First-principles data

1. HfGeSi2O8 (P3m1, No. 156), at 4.5 gigapascals: DFT-PBE orientationally averaged effective hole mass (harmonic average) 1.734 m₀
2. anatase TiO2, biaxially strained by +1% in the (110) plane: RPBE (remark: doubtful) orientationally averaged effective hole mass (harmonic average) 1.556 m₀ [observed: unstrained TiO2 (anatase, I41/amd): hole mass = 0.8 m_e (298 K)]